{"compound": "H6 Na2 Pd1(111) slab", "space_group": "Fm-3m, cubic", "system": "16.7 Å film", "method": "r2SCAN-L", "theoretical band gap [eV]": 3.2}
{"compound": "Ca2Ag7AuP4", "space_group": "Pm", "method": "r2SCAN", "density of states within about 0.4 eV of the Fermi level [states/eV per atom]": 0.146}
{"compound": "Ag1 Au1 Pd1(100) slab", "space_group": "C2, monoclinic", "system": "9.2 Å film", "method": "r2SCAN", "remark": "doubtful", "density of states within about 0.2 eV of the Fermi level [states/eV per atom]": 0.338}
{"compound": "cubic K3Bi", "space_group": "Fm-3m", "system": "Sb substituting for Bi, 1 in 8", "method": "r2SCAN+D4", "substitution energy [eV]": -0.2}
{"compound": "In3 Ni2", "space_group": "P-3m1, trigonal", "system": "Mg(Ni), 1 in 12", "method": "HSE06", "substitution energy [eV]": 0.8}
{"compound": "Cd2 Se1 Te1(100) slab", "space_group": "P4/nmm, tetragonal", "system": "6.3 Å film", "method": "PBEsol", "work function [eV]": 4.9}
{"compound": "Bi1 Ga1 Sb2 Se6", "space_group": "Cm, monoclinic", "method": "r2SCAN+rVV10", "mean electron effective mass [electron masses]": 0.30}
{"compound": "Ti2WCo3AlGe2", "space_group": "Pm", "method": "PBEsol", "density of states within about 0.4 eV of the Fermi level [states/eV per atom]": 0.831, "spin polarisation near the Fermi level [%]": -0.19, "largest spin moment on one atom [μB]": 0.267}
{"compound": "W2Pt3Pd", "space_group": "Pmm2", "system": "neutral O interstitial, 36-atom cell", "method": "HSE06", "density of states within about 0.4 eV of the Fermi level [states/eV per atom]": 0.406}
{"compound": "S4 Se4 Ta1 W3", "space_group": "Cm, monoclinic", "system": "Cl(Se) (site 4 of 4), 1 in 8", "method": "HSE06+D3(BJ)", "density of states within about 0.4 eV of the Fermi level [states/eV per atom]": 0.136}
{"compound": "Zr4TiZn", "space_group": "P4/mmm", "system": "(110) surface, 6.5 Å film", "method": "SG4", "theoretical band gap [eV]": 0.0}
{"compound": "Hf1 Ni1 Sc1(001) slab", "space_group": "Pnma, orthorhombic", "system": "15.3 Å film", "method": "r2SCAN", "density of states within about 0.2 eV of the Fermi level [states/eV per atom]": 0.789}
{"compound": "C1 S4 Sc8", "space_group": "R-3m, rhombohedral", "method": "r2SCAN", "lattice constant a [Å]": 7.056, "lattice constant c [Å]": 17.21}
{"compound": "Ge4 Sn1 Te5(010) slab", "space_group": "Cm, monoclinic", "system": "8.4 Å film", "method": "HSE06@PBE", "electron affinity [eV]": 3.8}
{"compound": "Ca1 Ru1 Sn1(100) slab", "space_group": "P4/nmm, tetragonal", "system": "11.3 Å film", "method": "HSE06", "theoretical band gap [eV]": 0.0}
{"compound": "Al2 Ga3 Y1(10-10) slab", "space_group": "P-3m1, trigonal", "system": "11.7 Å film", "method": "PBEsol", "surface energy [J/m²]": 1.2}